Simulation summary

- Mg6SiSnGe in Imm2, No. 44: PET-OMat-S (machine-learned potential) energy of formation -0.19 eV/atom
- tin magnesium oxide SnMgO2 in P2_1/m, No. 11: DFT (PBEsol) calculated band gap 1.71 eV
- NiCuAl in P3m1, Ge substituting for Al, 25% Ge: DFT (PBEsol) density of states within about 0.4 eV of the Fermi level 0.580 states/eV per atom
- FeAlO3 in R32, Mn substituting for Fe, 1 in 8: BLYP calculated widest gap near the Fermi level 0.591 eV, calculated gap between filled and empty levels 0.000 eV
- tantalum niobium vanadium carbide Ta3Nb2VC3 in P3m1, No. 156, scandium on the niobium site (site 1 of 2), 1 in 8: DFT (PBE) density of states within about 0.4 eV of the Fermi level 0.472 states/eV per atom
- ZrAsPS6 in Pm, No. 6: DFT (PBE) mean electronic relative permittivity 6.581, long-wavelength refractive index (mean over directions) 2.565
- platinum palladium telluride PtPdTe4 in P2_1/c, No. 14, (001) surface plane, 6.6 Å film: DFT (PBEsol) electron affinity 4.63 eV
- Si3CGe2 in P3m1, (11-20) surface, 5.5 Å film: DFT (PBEsol) work function 4.81 eV